DFT results

compound, space group, method, lightness (L*), color coordinate a*, yellowness (b*), metric chroma C*ab
CuGaGe2La, #119, r2SCAN, 79, 2, -1, 2
Ta3V8Zr, #156, r2SCAN, 84, -2, 0.00, 2
Ag2Si2Sr, #139, r2SCAN, 67, -5, -4, 6
MoNbRuV, #99, r2SCAN, 83, 0.00, 3, 3
As4Mg3Ni7, #12, r2SCAN, 75, 1, 2, 3
BaMg5Ge2, Immm, r2SCAN, 79, -1, -3, 3
Ca4MgZn, P4/mmm, r2SCAN, 86, 5, 14, 15
CaFeO4Sr, #107, r²SCAN+U, 48, 0.00, -15, 15